Calculated properties

[r2SCAN + T-matrix and Boltzmann transport] sapphire (Al2O3), Cr at the Al position (Cr_{Al}), defect conc. 1E20/cm3, q = -1, 4 unpaired e⁻, excl. free-carrier scattering (remark: this method missed its lab check on dopants that give free carriers; the defect's scattering is probably a little low; leaves out scattering by the defect's spin or reorientation): mean phonon relaxation rate due to defect scattering at 2 THz = 4.6 ns⁻¹, mean phonon relaxation rate due to defect scattering at 3 THz = 47 ns⁻¹, mean phonon relaxation rate due to defect scattering at 4 THz = 200 ns⁻¹, mean phonon relaxation rate due to defect scattering at 6 THz = 180 ns⁻¹, mean phonon relaxation rate due to defect scattering at 8 THz = 130 ns⁻¹, mean phonon relaxation rate due to defect scattering at 12 THz = 120 ns⁻¹